1. Zn<sub>9</sub>Zr<sub>2</sub>Y [C2/m], Na atom occupying a Zr lattice site, site fraction 1/6: r²SCAN substitution energy 1.3 eV
2. Ta5VC3 [P3m1], neutral Ta vacancy (site 1 of 5), 36-atom cell, from the pure elements: GGA-PBEsol defect formation enthalpy ΔH<sub>f</sub> 5.4 eV
3. Nb<sub>2</sub>SbO<sub>7</sub>F [Cmmm]: SevenNet-0+D3(BJ) (machine-learned potential) average volume per atom 12 Å³/atom
4. Sn<sub>2</sub>La<sub>2</sub>Sr [P4/mbm], Sb atom occupying a Sn lattice site, site fraction 1/12: GGA-PBEsol substitution energy -0.8 eV